DFT results

compound  case  functional  remark  result
gaseous Ru(C6H6)2  name: bis(benzene)ruthenium  B2GP-PLYP-D3(BJ)//ωB97X-D3(BJ)  not checked against measurements; spin-contaminated; the ion is at best metastable  anion vertical detachment energy (the anion is rearranged) 1.14 eV
the gas-phase dissociation GeCl3(dmp)⁺ → GeCl3⁺ + dmp  dmp: 3-dimethylaminopropyl  ωB97M-V//ωB97X-D3(BJ)  not checked against measurements  dissociation energy at 0 K 4.05 eV